According to RPBE on rescaled r²SCAN geometries, a suspended (100)-oriented film, 1.07 nm in thickness, of Al2Sc (space group Fd-3m, No. 227) (11 atomic planes, top and bottom surfaces terminated by aluminum) (remark: not checked against measurements) has a formation energy per atom relative to the bulk compound at 0 K (chemical potential of excess atoms taken from aluminum metal) of 0.260 eV atom⁻¹ and an excess energy per unit nominal surface area at 0 K with metallic aluminum as the reference for surplus atoms of 1.21 J/m^2.